crystal & symmetry & case & method & result \\
\hline
Mg$_{4}$RhAu & P4/mmm, tetragonal & keeping the Mg$_{4}$RhCu lattice & r2SCAN+SOC & electronic density of states near the Fermi level (within about 0.2 eV) 0.241 states/eV per atom \\
SrAuZn$_{2}$Sn & I4mm, tetragonal & - & WC & electronic density of states near the Fermi level (within about 0.2 eV) 0.374 states/eV per atom \\
CsCl-type cobalt aluminide & - & strained +4.5% in shear between [001] and [110] & MS-B86bl & electronic density of states near the Fermi level (within about 0.2 eV) 0.412 states/eV per atom; ⟨v$_{F}$⟩ 2.894 10⁵ m/s; strain energy 11.46 meV atom⁻¹; shear stress σ$_{s}$ 7.148 GPa \\
W$_{2}$V$_{2}$CN$_{3}$ & Pm, monoclinic & keeping the Nb$_{2}$V$_{2}$CN$_{3}$ lattice & PBEsol & electronic density of states near the Fermi level (within about 0.2 eV) 0.520 states/eV per atom \\
Cu3AsSe4 & I-42m & +1.5% shear strain between [110] and [001] & r2SCAN & electronic density of states near the Fermi level (within about 0.2 eV) 0.262 states/eV per atom; strain energy 0.538 meV atom⁻¹; shear stress σ$_{s}$ 0.535 GPa \\
W$_{5}$Fe & P4/mmm, tetragonal & - & TM & electronic density of states near the Fermi level (within about 0.2 eV) 0.529 states/eV per atom; spin polarisation of the electronic states near the Fermi level 2.40 %; maximum spin magnetic moment on a single atom 2.040 Bohr magnetons \\
infinite-layer SrCuO$_{2}$ & - & - & HSE06 & electronic density of states near the Fermi level (within about 0.2 eV) 0.138 states/eV per atom \\
CMo2 & P-3m1 & +1.5% biaxial strain in the (10-10) plane, other dimensions held & WC & electronic density of states near the Fermi level (within about 0.2 eV) 0.505 states/eV per atom; ⟨v$_{F}$⟩ 6.057 10⁵ m/s; strain energy 11.88 meV atom⁻¹; direction-averaged in-plane stress σ$_{ip}$ (positive for tension) 9.690 GPa \\
Z-phase TaCrN & P4/nmm & +1% biaxial strain in the (100) plane, other dimensions held & rev-vdW-DF2 & electronic density of states near the Fermi level (within about 0.2 eV) 0.362 states/eV per atom; strain energy 4.404 meV atom⁻¹; direction-averaged in-plane stress σ$_{ip}$ (positive for tension) 6.638 GPa \\
PtTe & R$\bar{3}$m, rhombohedral & (0001)-plane biaxial strain: +0.8% & HISS & electronic density of states near the Fermi level (within about 0.2 eV) 0.370 states/eV per atom; ⟨v$_{F}$⟩ 9.670 10⁵ m/s \\
SnPt$_{2}$Se$_{6}$ & P$\bar{3}$m1, trigonal & - & HSE06+D3(BJ) & electronic density of states near the Fermi level (within about 0.2 eV) 0.080 states/eV per atom; Hill-averaged shear modulus G$_{H}$ 32.97 GPa; isotropic Young's modulus in the Voigt–Reuss–Hill (VRH) scheme 83.20 GPa; c$_{11}$ 176.3 GPa; c$_{12}$ 60.18 GPa; c$_{13}$ 35.38 GPa \\
Hf2NbBi & P4/mmm & - & rSCAN & electronic density of states near the Fermi level (within about 0.2 eV) 0.594 states/eV per atom; ⟨v$_{F}$⟩ 4.612 10⁵ m/s \\
Nb$_{3}$W & Pm$\bar{3}$n, cubic & strained +1.12% in shear between [001] and [110] & vdW-DF3-opt2 & electronic density of states near the Fermi level (within about 0.2 eV) 1.221 states/eV per atom; strain energy -0.015 meV atom⁻¹; shear stress σ$_{s}$ 0.029 GPa \\
Mg$_{2}$ScPd & F$\bar{4}$3m, cubic & - & r2SCAN & electronic density of states near the Fermi level (within about 0.2 eV) 0.776 states/eV per atom; ⟨v$_{F}$⟩ 3.892 10⁵ m/s; directionally averaged bare plasma frequency 4.298 eV; product of resistivity and electron mean free path, averaged over directions 11.89 10⁻¹⁶ Ω m² \\
PbGeP$_{2}$ & I$\bar{4}$2d, tetragonal & keeping the CdGeP$_{2}$ lattice & r2SCAN-L & electronic density of states near the Fermi level (within about 0.2 eV) 0.240 states/eV per atom \\
NbPtAl$_{2}$ & P4/mmm, tetragonal & under uniaxial strain of -1.5% in the [001] direction & MN15-L & electronic density of states near the Fermi level (within about 0.2 eV) 0.431 states/eV per atom; ⟨v$_{F}$⟩ 4.750 10⁵ m/s \\
TaWSe$_{3}$Te & P3m1, trigonal & (0001)-plane biaxial strain: +3% & LDA (VWN) & electronic density of states near the Fermi level (within about 0.2 eV) 0.504 states/eV per atom \\
La$_{2}$AuGe & Fm$\bar{3}$m, cubic & - & HSE06 & electronic density of states near the Fermi level (within about 0.2 eV) 0.965 states/eV per atom; ⟨v$_{F}$⟩ 2.750 10⁵ m/s; Hill-averaged shear modulus G$_{H}$ 19.11 GPa; isotropic Young's modulus in the Voigt–Reuss–Hill (VRH) scheme 52.22 GPa; c$_{11}$ 94.50 GPa; c$_{12}$ 50.29 GPa \\
RhAl$_{4}$ & R$\bar{3}$m, rhombohedral & - & vdW-DF2 & electronic density of states near the Fermi level (within about 0.2 eV) 0.520 states/eV per atom \\
Ti$_{2}$Zn & P$\bar{6}$2m, hexagonal & keeping the Ti$_{2}$Al lattice & HSEsol & electronic density of states near the Fermi level (within about 0.2 eV) 0.897 states/eV per atom \\
BaPd$_{2}$Sn & R$\bar{3}$m, rhombohedral & - & PBEsol & electronic density of states near the Fermi level (within about 0.2 eV) 0.602 states/eV per atom; ⟨v$_{F}$⟩ 5.885 10⁵ m/s; Hill-averaged shear modulus G$_{H}$ 24.13 GPa; isotropic Young's modulus in the Voigt–Reuss–Hill (VRH) scheme 63.79 GPa; c$_{11}$ 128.5 GPa; c$_{12}$ 58.48 GPa \\
Ti2VSi6 & C222 & - & OFR2 & electronic density of states near the Fermi level (within about 0.2 eV) 0.340 states/eV per atom \\
Ni$_{4}$AuSn$_{3}$ & P4/mmm, tetragonal & keeping the Ni$_{4}$AuGa$_{3}$ lattice & HSE12s+SOC & electronic density of states near the Fermi level (within about 0.2 eV) 0.240 states/eV per atom \\
TiRu2RhAl2 & Cmmm & - & BEEF-vdW & electronic density of states near the Fermi level (within about 0.2 eV) 0.396 states/eV per atom \\